DFT results

pair of neutral Li and Cs atoms in vacuum, lowest electronic state identified by scalar-relativistic r²SCAN → energy of the next electron configuration found above the lowest at 1 Å separation 0.28 eV, energy of the next electron configuration found above the lowest at 1.1 Å separation 0.18 eV, energy of the next electron configuration found above the lowest at 1.2 Å separation 0.12 eV, energy of the next electron configuration found above the lowest at 1.3 Å separation 0.09 eV, energy of the next electron configuration found above the lowest at 1.4 Å separation 0.09 eV, energy of the next electron configuration found above the lowest at 1.5 Å separation 0.10 eV
gaseous TeH(NMe2), name: (dimethylamido)hydridotellurium by ωB97M-V//ωB97X-D3(BJ) → Te(5p) character of the attached electron's orbital after anion fragmentation 96 %, RMS orbital radius r_rms of the additional electron in the fragmented negative ion 1.8 Å
O adatom layer on HfN(100) terminated by both Hf and N atoms, in-plane cell area 1.03 nm² by optB88-vdW//rev-vdW-DF2 (remark: not checked against measurements; the surface itself rearranges; at best metastable in rev-vdW-DF2; the program warned about an electronic state; may be far too high, as forms that rebuild the surface were set aside) → E_f per adsorbate at 5.8 nm⁻² (average, referenced to O2(g)) -3.95 eV, E_f per adsorbate at 6.8 nm⁻² (average, referenced to O2(g)) -3.77 eV
surface reaction cyclo[CCCHCHCCHCHCH](a) → CCHCHCHCCHCHC(a) on the Rh(111) facet by r²SCAN+rVV10//rev-vdW-DF2 (remark: not checked against measurements; the slab's lower magnetic state isn't used) → ΔE_rxn (species adsorbed separately) -0.74 eV
shorted ferroelectric capacitor with P4mm PbTiO3(001) meeting the terminal Ir plane of IrAl(001) at both interfaces, ferroelectric thickness 17 cation layers, TiO2 terminal planes, CsCl-structure IrAl contacts strained to match the film, ideally abrupt interfaces, one domain by HSE06 band edges on the r²SCAN+rVV10 line-up (remark: this method missed its lab check; the electrode is strained by up to 8.3%; carriers spilled into the film in r2SCAN+rVV10, so barriers and fields reflect a pinned band edge, not the interface) → n-type SBH (polarization away from the interface) 1.14 eV, electron barrier height for polarization directed toward the interface 0.21 eV, φBp at the interface where P points from the electrode into the film 1.76 eV, φBp at the interface where P points from the film into the electrode 2.70 eV
amorphous 1:3:2 indium-gallium-zinc oxide, Zn atom (bonded to 4 O; 3.52 Å from the defect) at interstitial H (charge -1; as H on metal; nearest metals Zn at 1.9 Å, In at 1.9 Å, Ga at 2.6 Å, In at 2.8 Å and Zn at 2.8 Å) by LAK on r²SCAN geometries (remark: such values missed their lab check; a learned potential made the glass; usually not the lowest form at this charge; includes a lasting rearrangement of the glass) → QCC C_Q for Zn-67 17.9 MHz
In-Zn-O in the amorphous phase (In:Zn at. ratio 1:2), H atom (neighbours Zn at 1.75 Å (which has 3 O), Zn at 2.06 Å (4 O), In at 2.13 Å (5 O); nearest O at 2.77 and 2.78 Å) at an O vacancy holding one H (charge +1; as H on metal; the missing O was bonded to 2 In and 2 Zn; nearest metals Zn at 2.0 Å, Zn at 2.1 Å, In at 2.1 Å, In at 2.4 Å and Zn at 3.4 Å) by r2SCAN (remark: such values missed their lab check, which had only other elements; a learned potential made the glass; the sign means little, as η is near 1) → ²H QCC (C_Q) -0.028 MHz, quadrupolar asymmetry parameter ηQ 0.92
interstitial O in a stack of amorphous SiO2 between Pt(111) electrodes, 1.0 Å from the electrode's outer plane at interface 2, 9.9×10¹³ per cm² by r2SCAN (remark: one site in one model; not checked against measurements) → E^f at EF of the metal electrode, vs. O2 molecules -1.31 eV
reaction SiHCH3* → CH3* + SiH* on Si/Ti-terminated C54-TiSi2(131) (axes a < b < c) by r²SCAN+rVV10//rev-vdW-DF2 (remark: not checked against measurements) → ΔE_rxn (species adsorbed separately) 0.29 eV
gas-phase dissociative electron attachment e⁻ + Sn(acac)2 → Sn(acac)⁻ + acac, acac: acetylacetonato by r²SCAN-D4//ωB97X-D3(BJ) (remark: not checked against measurements; a ground state's spin is unsure) → 0 K thermochemical limit for the reaction 2.92 eV
β-silicon nitride (P6_3/m), interstitial zinc, in the q = +2 charge state by r2SCAN (remark: rough, as an atom is too loosely held to be harmonic) → force constant k of the Zn–N stretch (3 nearest N atoms) 1.0 eV/Å²
HfCp(NMe2)3 adsorbed on bare RuAl(110), undissociated, 1.00 molecules/nm² by r²SCAN+rVV10 (remark: partly dissociated, with a bond stretched by over 18%; at best metastable, as a reacted form is lower in r2SCAN+rVV10) → shortest bond from adsorbate Hf to surface Al 2.94 Å, shortest bond from adsorbate Hf to surface Ru 2.86 Å, shortest bond from adsorbate N to surface Ru 2.22 Å, shortest bond from adsorbate C to surface Ru 2.18 Å, shortest bond from adsorbate H to surface Ru 2.07 Å, largest change in Hf-C bond length on adsorption 2.084 Å
gas-phase reaction SeOBr⁻ → SeBr⁻ + O by ωB97M-V//ωB97X-D3(BJ) (remark: not checked against measurements; a ground state's spin is unsure) → dissociation energy (T = 0 K) 3.60 eV
Ru(0001) with 1 ML of H in fcc sites, surface Ru atom (bonded to H and 12 Ru; 2.1 Å below the adsorbate-free surface's top heavy atom; one of 3 alike) beside reacted SiI4 (split into I3Si (on Ru) and I (on Ru)), coverage 0.99 × 10¹⁴ cm⁻² by RPBE ΔSCF on r²SCAN+rVV10 geometries (remark: its lab check passed, but had no case like this; other products may be lower) → Ru 3d5/2 BE (vs. EF, one-point calibration to experiment) 280.06 eV, Ru 3d5/2 BE shift from the substrate signal 0.06 eV
(0001) face of AlN with three quarters of its outermost aluminum atoms bound to NH2 and the remainder to NH3, Al atom (bonded to 2 C and Cl, and to N of the surface) of intact adsorbed AlMe2Cl, coverage 1.00 × 10¹⁴ cm⁻² by r²SCAN+rVV10 (remark: the slab has an unscreened polarization field) → length of the Al–C bond 1.97 Å, length of the Al–Cl bond 2.20 Å, adsorbate–surface Al–N bond length 2.03 Å, vertical offset Δz from the highest non-H atom of the pre-adsorption surface 2.1 Å
dehydrated amorphous SiO2 with strained, exposed Si sites and 1.4 free OH/nm², C atom (bonded to 3 H and O; one of 3 alike) of intact adsorbed Si(nPr)(OMe)3, coverage 0.69 × 10¹⁴ cm⁻² by r²SCAN ΔSCF on r²SCAN+rVV10 geometries (remark: its lab check passed, but had no case like this; one small patch, and a learned potential made the glass; the surface is metastable, as it has a lower form) → C 1s BE (vs. E_vac of the adsorbate-free surface, one-point calibration to experiment) 292.85 eV
gas-phase dissociative electron attachment e⁻ + CuCp(C2Me2) → CuCp⁻ + MeC≡CMe, C2Me2: 2-butyne by B2GP-PLYP-D3(BJ)//ωB97X-D3(BJ) (remark: not checked against measurements; a structure keeps a stray imaginary mode) → 0 K thermochemical limit for the reaction 1.03 eV
zinc-blende silicon carbide, interstitial gallium diffusion, path: the lowest for long-range travel, charge +3 by HSE06 (remark: not checked against measurements) → Em 2.84 eV
acid ionization [HfCl(OH)3(H2O)2](aq) ⇌ H⁺(aq) + [HfCl(OH)4(H2O)]⁻(aq) by ωB97M-V/SMD//B3LYP-D4 with no outer waters and a literature proton hydration energy (remark: this method missed its lab check; the method's mean absolute error on like measurements is 4.1 log units) → −log Ka at 25 °C 5.4, standard Gibbs free energy of reaction at 25 °C 30.8 kJ mol⁻¹
surface decomposition of SiH2Br* to SiHBr* + H* on the Si termination of tetragonal-phase MoSi2(112) by harmonic transition-state theory on r²SCAN+rVV10//rev-vdW-DF2 (remark: the same calculation in rev-vdW-DF2 missed its lab check on barriers) → log10(kf/s⁻¹) at 200 °C 6.1, log10(kf/s⁻¹) at 300 °C 7.2, log10(kf/s⁻¹) at 400 °C 8.0, log₁₀(k_−1/s⁻¹), reverse step, per site with θ = 1 for each reacting adsorbate, T = 300 °C 3.6
an O vacancy near the interface of amorphous HfO2 on amorphous InGa3Zn2O8, 2.0 Å into the amorphous HfO2 from interface 2, at a site bonded to 3 Hf by HSE06 (remark: one site in one model) → total spin magnetization in charge state +2 0.00 μ_B, closest Hf–Hf distance across the vacancy at charge +2 3.74 Å
Si (Fd-3m), ordered alloy with Te on 1 of 16 Si sites, neutral Si15Te cell of symmetry F-43m, in shear on (111) along [11-2], other stresses relaxed by r2SCAN → elastic strain energy per atom at a shear strain of 17.5% 48.6 meV/atom, elastic strain energy per atom at a shear strain of 21% 67.5 meV/atom, elastic strain energy per atom at a shear strain of 24.5% 89.9 meV/atom, elastic strain energy per atom at a shear strain of 28% 115.9 meV/atom, elastic strain energy per atom at a shear strain of 31.5% 145.6 meV/atom, elastic strain energy per atom at a shear strain of 35% 178.2 meV/atom
copper (Fm-3m), phosphorus on the copper sublattice at the γus configuration for (110) slip by 1/2[1-10] by r2SCAN → phosphorus Bader net charge at the nearest site to the fault plane -0.55 e, dNN(P), site closest to fault plane 2.285 Å, Bader charge on P in the bulk-like region far from the fault -0.57 e, distance between P and its closest neighboring atom, far from the fault 2.529 Å, ΔV_rel at a site remote from the fault plane 1.2 Å^3
freestanding (010)-oriented monoclinic Hf0.5Zr0.5O2 (P21/c) thin film with a thickness of 6 cation layers, alternating Hf/Zr layers, coverage of 4 H2O per 27 Å² surface cell on each side by r²SCAN on r²SCAN+rVV10 geometries (remark: not checked against measurements; some molecules are loosely bound and turn easily; sensitive to the arrangement of H) → magnitude of the vacuum-level offset between the two faces 1.18 eV
Ga-Zn-O in the amorphous phase (Ga:Zn at. ratio 1:1), O atom (bonded to 1 Ga and 3 Zn; 3.85 Å from the defect) at an O vacancy holding one H (charge -1; as H on metal; the missing O was bonded to 1 Ga and 3 Zn; nearest metals Ga at 1.5 Å, Zn at 1.7 Å, Zn at 1.8 Å, Zn at 2.0 Å and Ga at 3.3 Å) by r2SCAN (remark: not checked against measurements; a learned potential made the glass; metals trap two of the electrons, and in HSE06 such forms are almost never as stable as charge +1; without the cell's charged background, about 0.2 eV higher per unit of positive charge; with the core hole its sign may differ) → ΔEB(O 1s, initial state) with respect to the pristine-film O average 0.35 eV, initial-state O 1s core-level binding energy shift relative to the same atom in the defect-free structure 0.08 eV
pair of neutral Ge and Nb atoms in vacuum, head-on impact, CM-frame energies, lowest electronic state obtained by scalar-relativistic LDA (remark: not checked against measurements) → minimum approach distance at an energy of 1000 eV 0.615 Å, minimum approach distance at an energy of 3000 eV 0.4378 Å
interstitial H near the interface of Si3N4 on the polar faces of Al0.25Ga0.75N, interface 2: Si3N4 on the (000-1) N-terminated face of Al0.25Ga0.75N, site 5.8 Å into the Al0.25Ga0.75N, bonded to 1 N at q = +1, to 3 Al at q = -1 by HSE06 (remark: one site in one model; its depth differs with its charge; this method missed its lab check; includes rebonding) → 1D configuration coordinate offset ΔQ, charge states +1/-1 6.0 amu^½ Å
pair of neutral Se and Rb atoms in vacuum, lowest-lying state found, rV(r)/(Z_1Z_2) in atomic units by scalar-relativistic r²SCAN (remark: not checked against measurements) → screening function at r = 0.3 Å 0.134, screening function at r = 0.35 Å 0.105, screening function at r = 0.4 Å 0.0838, screening function at r = 0.45 Å 0.0673, screening function at r = 0.5 Å 0.0554, screening function at r = 0.6 Å 0.0369
zirconium silicate (I4_1/amd), complex of a zirconium vacancy and phosphorus incorporated on the silicon sublattice, charge -3, C2v symmetry, local vibrational mode: the 2nd highest of 2 by r2SCAN (remark: its lab check passed, but had no case like this; may lie within the host's longitudinal optical band) → ν_harm 1143 1/cm
gas-phase reaction SiI(CH3)3 → Si(CH3)3 + I by a collision-limit estimate on PBE0-D3(BJ) with Lindemann falloff (remark: not checked against measurements) → decadic logarithm of the maximum rate coefficient in s⁻¹ at 300 °C in 100 Pa of N2 -13.5
heavily aluminum-doped 4H-SiC (P6_3mc) with 1.56% carbon-site substitution (7.6×10²⁰ cm⁻³), uncharged dopants in a regular array, each on a hexagonal site next to 4 silicon atoms, r2SCAN lattice as before doping, 3m symmetry at the dopant, SOC ignored by TASK on r²SCAN geometries (remark: not checked against measurements; another form is close in energy, and other methods may prefer it) → calculated doping-induced change in the separation of the host-like conduction and valence band edges 0.108 eV
adsorbate-free CoSi2(111) cut to expose an intact Si-Co-Si sandwich layer, Cl atom (bonded to Si and Co of the surface) of reacted SiH2Cl2 (split into ClH2Si (on Co and Si) and Cl (on Co and Si)), coverage 0.91 × 10¹⁴ cm⁻² by PBEsol ΔSCF on r²SCAN+rVV10 geometries (remark: its lab check passed, but had no case like this; other products may be lower) → Cl 2p3/2 BE (vs. EF, one-point calibration to experiment) 198.86 eV